First-principles data

We ran AK13 on In₅Ga₂AlN₈ (P3m1, trigonal) and found that its computed band gap is 0.90 eV.
We ran PET-OMat-S (machine-learned potential) on La₂RhCuB₂N₂ (P4̄m2, tetragonal) and found that its lowest optical phonon at the zone centre (negative if imaginary) is 106.5 cm⁻¹.
We ran PET-MAD-S 1.6 (machine-learned potential) on La₄Zn₂In (R3̄m, rhombohedral) and found that its elastic constant C11 is 41.25 GPa, its elastic constant C12 is 40.79 GPa, its elastic constant C13 is 18.22 GPa, its elastic constant C33 is 81.68 GPa and its elastic constant C44 is 16.64 GPa.
We ran r2SCAN meta-GGA on K₆AsBi (P6̄m2, hexagonal) and found that its formation energy is -0.48 eV per atom.
When NiCr2TiSe6 (R3) is calculated with PET-OMat-S (machine-learned potential), the elastic constant C44 is 44.27 GPa, the Poisson's ratio (Hill average) is 0.306, the longitudinal speed of sound in a polycrystal is 4.436 km/s, the transverse speed of sound in a polycrystal is 2.343 km/s and the elastic Debye temperature is 289.4 K.
We ran DFT (PBEsol) on Ba₂ScBiZr₂O₉ (Cmmm, orthorhombic) and found that its median energy of the optical transitions is 6.056 eV.
When Au₂CdSiS₄ (Pmn2₁, orthorhombic) is calculated with SCAN (remark: doubtful: it includes the strain energy of another functional's geometry), the formation energy is -0.43 eV per atom.
When CoRuCuAl₂ (P4mm, tetragonal) (strained +1.8% in shear between [001] and [100]) is calculated with PET-MAD-S 1.6 (machine-learned potential), the energy relative to the unstrained cell is 1.606 meV/atom and the shear stress is 2.348 GPa.
When YAlO₂S (P4mm, tetragonal) (-2.4% biaxial strain parallel to (001)) is calculated with PBE0, the computed band gap is 5.41 eV.
When HfTaNb (P3m1, trigonal) is calculated with DFT (PBEsol), the density is 13.37 g/cm³, the mean distance to the nearest neighbour is 2.836 Å, the lattice constant a is 4.693 Å, the lattice constant c is 2.945 Å and the mean distance from the Hf site to its 14 nearest neighbours is 3.079 Å.
We ran DFT (PBEsol) on LiGaGeO₄ (I4̄, tetragonal) and found that its elastic constant C33 is 108.0 GPa, its elastic constant C44 is 51.90 GPa, its Poisson's ratio (Hill average) is 0.274, its longitudinal speed of sound in a polycrystal is 4.980 km/s, its transverse speed of sound in a polycrystal is 2.778 km/s and its elastic Debye temperature is 397.3 K.
We ran r2SCAN meta-GGA on TiCo4Ge3 (I4/mmm) and found that its density of states within about 0.2 eV of the Fermi level is 0.246 states/eV per atom, its spin polarisation near the Fermi level is 72.86 % and its largest spin moment on one atom is 1.082 μB.
We ran DFT (PBEsol) on Ga₇NP₆ (I4̄m2, tetragonal) and found that its mean electron effective mass is 0.14 electron masses.
We ran HSE06 hybrid DFT on LiAlPb₂O₆ (R3, rhombohedral) (remark: doubtful: it includes the strain energy of another functional's geometry) and found that its formation energy is -1.59 eV per atom.
We ran SevenNet-l3i5 (machine-learned potential) on Cs4RbCuO2Se (P4/mmm) and found that its volume is 36.5 Å³ per atom.
When CaPdAgSi₂ (I4̄m2, tetragonal) is calculated with WC, the volume is 17.9 Å³ per atom.